## zinc telluride (P-3m1)
DD-RSH-CAM results
theoretical bandgap energy: 2.00 eV
experiment: ZnTe (F-43m): band gap = 2.26 eV (bulk)